Task: estimate the HSEsol result for a (101̄0)-oriented surface of hexagonal LaC₈ in P6/mmm, No. 191 (8.6 Å thick).
Answer: electron work function 1.57 eV

Task: estimate the DFT-LDA result for a (112̄0)-oriented surface of hexagonal IrPd₅ in P6̄m2, No. 187 (8.2 Å thick).
Answer: electron work function 5.15 eV

Q: What does GGA-PBEsol give for a (110) film of MgScZr2 (about 9 Å thick, with Zn for the outermost Mg)?
A: The electron work function is 3.41 eV.

Task: estimate the r²SCAN result for a thin (110)-oriented layer of ScPtAgIn (ca. 12 Å thick).
Answer: electron work function 4.13 eV

Task: estimate the HSE03 result for the (100) surface of MgIrGe in P4/nmm (12.2 Å film).
Answer: electron work function 4.35 eV

Task: estimate the AM05 result for a (100)-oriented surface of tetragonal SrPd₂Si₂ in I4/mmm, No. 139 (4.3 Å thick).
Answer: electron work function 3.16 eV

Q: What does r²SCAN give for a thin (101̄1)-oriented layer of Ir₃Sn₄ (roughly 7 Å in thickness, outermost Sn sites occupied by Ge)?
A: The electron work function is 4.77 eV.

Task: estimate the r²SCAN+SOC result for a (110)-oriented surface of tetragonal Zr₅Mo in P4/mmm, No. 123 (4.7 Å thick).
Answer: electron work function 4.00 eV